formula, system, method, remark, result
Ge(100)-2×1 with the dangling bond of every dimer atom saturated by one H, "etch step (*Ge)2(*GeH)Ge• + C2F6(g) → (*Ge)2(*GeH)GeF + CF3(CF2)(g) (the dangling bond taking F from C2F6), 1.28 nm² surface cell", RPBE//r2SCAN+rVV10, not checked against measurements, adsorption energy E_ads before reaction (negative = exothermic) 0.18 eV; ΔE_rxn with reactants and products at infinite separation 0.43 eV; reaction energy before product desorption (relative to isolated reactants) 0.57 eV; energy required to desorb the volatile reaction product -0.14 eV
SiO₂(101) surface (α-cristobalite) bearing 4.9 OH/nm² as single silanols, "reaction O-SiH2(NMe2)* + O3 → O-SiH(NMe2)(OOOH)* (oxidant's insertion; following O-H* + SiH2(NMe2)2 → O-SiH2(NMe2)* + HNMe2; the grafted Si is bonded to one O of the surface), 1.63 nm² surface cell", rev-vdW-DF2//r2SCAN+rVV10, not checked against measurements, "E_ads before reaction (negative = bound) -0.55 eV; energy of reaction, from isolated reactants to product -3.34 eV"
"chlorinated monoclinic HfO2(-111), with 9.2 Cl per nm²", "ligand transfer Cl* + H(Me2amd) → Me2amd* + HCl (Me2amd = N,N'-dimethylacetamidinate), which hands Me2amd to a top Hf atom (originally bonded to 4 O and 3 Cl), 1.31 nm² cell", r2SCAN+rVV10, not checked against measurements; includes the strain of a crowded layer, "E_ads before reaction (negative = bound) -0.48 eV; energy change of reaction at infinite separation of reactants and products, using the lowest-energy form of the surface found 1.02 eV"